Computed values

1. bilayer of MoSSe (S-Mo-Se from the bottom) on MoSSe (Se-Mo-S from the bottom) with its upper layer shifted 5/12 of the cell's long diagonal from AbA AbA stacking, at -2% biaxial strain, sites lettered from the bottom, anions in capitals, AbA BcB is at 1/3: r2SCAN+rVV10 (remark: not checked against measurements) ΔE_tot w.r.t. AbA BcB stacking 8.40 meV per unit cell, vertical distance between the nearest atomic planes of adjacent layers 3.156 angstrom, out-of-plane potential difference (top minus bottom, in vacuum) -38.9 mV
2. a bilayer of H-WSeTe (Se-W-Te from the bottom) on H-WSeTe (Te-W-Se from the bottom) with its upper layer shifted 5/12 of the cell's long diagonal from AbA AbA stacking, sites lettered from the bottom, anions in capitals, AbA BcB is at 1/3: r2SCAN+rVV10 (remark: not checked against measurements) ΔE_tot w.r.t. AbA BcB stacking 9.95 meV per unit cell, vertical distance between the nearest atomic planes of adjacent layers 3.263 angstrom, out-of-plane potential difference (top minus bottom, in vacuum) -41.8 mV